First-principles data

3C-silicon carbide (F-43m), Y_{Si}, charge-neutral, 1 unpaired spin
functional: HSE06 (partly with r²SCAN force constants) + T-matrix and Boltzmann transport
remark: the same calculation in r2SCAN missed its lab check; leaves out scattering by the defect's spin or reorientation; may not be converged in the phonon mesh; from a small supercell, whose images affect the defect strongly
lattice contribution to the thermal conductivity at room temperature with 1 × 10¹⁷ defects per cm³: 536 W/m·K
lattice thermal conductivity κ_L (300 K, 1e18 defects/cm³): 502 W/m·K
κ_ph (T = 300 K, n_def = 1 × 10¹⁹ cm⁻³): 384 W/m·K
κ_L at room temperature with 1 × 10²⁰ defects/cm³: 189 W/m·K